Calculated properties

With WC, we obtain for WC-type niobium nitride a theoretical E_gap of 0.00 eV. In the lab, NbN (phase not stated) shows a band gap of 0 eV (a metal, no gap).

With HSE, we obtain for a 2D slab of platinum diselenide (PtSe2) (two layers, parallel, Se over a deeper Se) a theoretical E_gap of 0.58 eV.

With WC, we obtain for hexagonal cadmium sulfide a theoretical E_gap of 0.96 eV. Measurements on it find a band gap of 2.42 eV (wurtzite, at Γ).

Calculations on a 2D slab of TlGaSeTe (two layers, turned 180°, Te over a hollow) with LDA yield a theoretical E_gap of 0.00 eV.

With PBE0@PBE, we obtain for rhombohedral LaYAl2O6 in R32 (1 + 1 superlattice) a theoretical E_gap of 7.40 eV.

Calculations on zinc-blende AlP in F-43m with PBE0 yield a theoretical E_gap of 3.05 eV. When it is measured, the band gap is 2.45 eV (300 K).

Calculations on trigonal Ni2SnBi in P-3m1 (2 + 2 superlattice) with optB88-vdW yield a theoretical E_gap of 0.00 eV.

Calculations on a 2D slab of CrPI (two layers, parallel, P over Cr) with rev-vdW-DF2 yield a theoretical E_gap of 0.00 eV.